DFT results

Compound	Case	Functional	Remark	Result
low-density a-InGaZnO4 model with ρ = 4.75 g·cm⁻³	O atom (bonded to 4 Zn; 3.63 Å from the defect) at an O vacancy holding one H (charge +1; as H on metal; the missing O was bonded to 1 In and 2 Ga; nearest metals In at 2.0 Å, Ga at 2.7 Å, Ga at 2.9 Å, Zn at 3.2 Å and Zn at 3.3 Å)	r²SCAN	such values missed their lab check; a learned potential made the glass; includes a lasting rearrangement of the glass	¹⁷O quadrupole coupling C_Q (eQV_zz/h) 2.45 MHz; electric-field-gradient (EFG) asymmetry η 0.28
α-cristobalite SiO2(101) with 4.9 single silanols per nm²	reaction O-H* + SiH2(NHtBu)2 → O-SiH(NHtBu)2* + H2 (first ligand exchange), 1.63 nm² cell	RPBE//r²SCAN+rVV10	r2SCAN+rVV10 missed its lab check on barriers	reaction barrier with respect to the adsorbed initial state 1.57 eV; relative energy of the TS (separated reactants = 0) 1.68 eV; backward activation energy from the adsorbed product complex 2.51 eV; maximum rise in energy from any state to a later one on the full reaction and desorption profile 1.68 eV